Q: What does PBEsol give for SbTeO (space group I4/mmm)?
A: The V/N is 21.7 Å³/atom.

Task: estimate the r2SCAN result for ordered Ta$_{0.2}$Nb$_{0.8}$ (space group I4/mmm) (in the TaMo$_{4}$ lattice).
Answer: N(E) within ~0.2 eV of E$_{F}$ 1.249 states/eV per atom, ħω_p (directional average) 9.305 eV, ab-plane unscreened plasma frequency 9.461 eV, bare c-axis plasma frequency ω$_{p}$,c 8.985 eV, direction-averaged resistivity scaling figure of merit (ρ$_{0λ}$) 3.989 10⁻¹⁶ Ω m² and ρλ perpendicular to the c-axis 3.819 10⁻¹⁶ Ω m²

Task: estimate the WC result for YScInN$_{3}$ (space group Imm2) (-1.5% (001) biaxial strain).
Answer: theoretical bandgap 1.02 eV

Task: estimate the r2SCAN+rVV10 result for AgCoP (space group F$\bar{4}$3m).
Answer: magnetization M 0.55 μB per atom